DFT results

Calculations on the etch step *GaCl2 + *N + HF(g) + H2O(g) → *GaCl2-F + *N-H + H2O(g) (HF splitting its H-F bond over GaCl2 and N, with H2O as the proton's relay) on GaN(0001), with three Cl for every four top Ga atoms (1.05 nm² surface cell) with RPBE//r2SCAN+rVV10 (remark: not checked against measurements; a higher saddle may lie on the way; other bonds change too; the polar slab has an unscreened field; the product isn't quite the equation's; the saddle covers only a later part of the step; the saddle covers only part of the step) yield an E_TS − E_products(ads) of 1.38 eV.

With r2SCAN+rVV10, we obtain for the reaction SiH2* → SiH* + H* (decomposition of an adsorbed fragment; the group's H moves to a surface Si atom that is bonded to its site) bridging neighbouring atoms of two dimers in one row (Si and Si) on otherwise clean Si(001)-2×1 with in-plane strain ε∥ = −3.0% (2.22 nm² surface cell) (remark: this method missed its lab check on barriers; a spin crossing wasn't calculated; a state with two lone dangling bonds may have a lower, spin-polarized form; its electronic state is in doubt) a reverse activation energy of 0.95 eV.

Calculations on the etch step (*O)2SiF2 + HF(g) → (*O)SiF3 + *OH (HF breaking the Si-O back bond, with a neighbouring group of the surface as the proton's relay) on hydroxylated α-quartz SiO2(0001) with 9.7 geminal silanols per nm² (1.44 nm² surface cell) with HSE06-D3(BJ)//r2SCAN+rVV10 (remark: r2SCAN+rVV10 missed its lab check on barriers; a higher saddle may lie on the way; the saddle covers only a later part of the step; the saddle covers only part of the step) yield a reverse activation energy of 0.55 eV.

With HSE06-D3(BJ)//r2SCAN+rVV10 with a CCSD(T) cluster correction, we obtain for the etch step (*N)3Si(NH2) + HF(g) → (*N)2SiF(NH2) + *NH (HF breaking the Si-N back bond) on NH2/NH-terminated a-Si3N4 (4.3 NH2 nm⁻², 4.3 NH nm⁻²) (scission of the 1.77 Å bond at the Si with starting Si-N bonds of 1.72, 1.75, 1.77 and 1.77 Å, in-plane cell area 1.16 nm²) (remark: r2SCAN+rVV10 missed its lab check on barriers; a higher saddle may lie on the way; its edge-sharing tetrahedra may be unusually reactive; one patch of a glass that a learned potential made; one site of one small amorphous model; the saddle covers only a later part of the step; the saddle covers only part of the step; the surface is metastable, as it has a lower form) a reverse activation energy of 2.22 eV.

Calculations on a Si dangling bond (backed by three C) near the interface of SiO2 on the polar faces of 4H-SiC (0.8 Å into the 4H-SiC from interface 1, the Si face, (0001), of 4H-SiC against SiO2, total charge -1, reaction: Si-H → H in one of that atom's back bonds) with DFT-HSE06 (remark: one path at one site in one model; the bonds that change differ from those named; this method missed its lab check) yield a reverse activation energy of 0.39 eV.

Calculations on O vacancy in the vicinity of the a-SiO2/a-ZrO2 interface (2.7 Å into the amorphous ZrO2 from interface 1, total charge +1, reaction: H in the O vacancy → the vacancy + H on a nearby anion) with DFT-HSE06 (remark: one path at one site in one model; the products have a lower arrangement; not checked against measurements) yield a reverse activation energy of 0.34 eV and an E_FS − E_IS of 2.46 eV.

Calculations on an O vacancy near the interface in HfO2/SiO2/Si(001) (0.3 Å into the Si from interface 1, the upper (001) face of Si against SiO2, total charge +1, reaction: Si-H-Si → Si-Si + H on a nearby anion) with HISS (remark: one path at one site in one model; the products have a lower arrangement; not checked against measurements) yield a reverse activation energy of 1.57 eV and an E_FS − E_IS of 0.82 eV.

Calculations on a Ge DB backed by three Ge atoms near the Ge(001)/GeO2 interface (1.5 Å into the Ge from interface 2, total charge 0, reaction: Ge• + HF → Ge-F + H) with r2SCAN+rVV10 (remark: one path at one site in one model; the released atom ends up bonded, not free; more than one step, with one saddle converged; not checked against measurements) yield a reverse activation energy of 0.58 eV.

Calculations on a Ga dangling bond (backed by three N) near the interface of Al2O3 on Al0.25Ga0.75N(0001) (0.9 Å into the Al0.25Ga0.75N from interface 1, the Ga face, (0001), of Al0.25Ga0.75N against Al2O3, total charge 0, reaction: Ga• + NH3 → Ga-NH2 + H) with LC-ωPBE (remark: one path at one site in one model; the released atom ends up bonded, not free; not checked against measurements) yield a reverse activation energy of 0.44 eV.

With r2SCAN+rVV10, we obtain for a Si dangling bond (backed by two Si and one Ge, a model of the Pb1 centre) near the interface of SiO2 on Si0.75Ge0.25(001) strained to Si (1.0 Å into the Si0.75Ge0.25 from interface 1, total charge 0, reaction: Si-H + HF → Si-F + H2) (remark: one path at one site in one model; the products have a lower arrangement; not checked against measurements) a reverse activation energy of 1.49 eV.

With HSE06-D3(BJ)//r2SCAN+rVV10, we obtain for the etch step CH3F(g) → CH3 (on 1 Si) + F (on 1 Si) (CH3F breaking its C-F bond) on bare 4H-SiC(11-20) (1.07 nm² surface cell) (remark: not checked against measurements; a lower path may exist; a spin crossing wasn't calculated; its electronic state is in doubt) a reverse activation energy of 3.25 eV.

With HISS, we obtain for Si DB with Si_2O backbonding near the SiO2/Si(001) interface (1.2 Å into the Si from interface 1, total charge 0, reaction: Si-H + HF → Si-F + H2) (remark: one path at one site in one model; not checked against measurements) a reverse activation energy of 2.44 eV.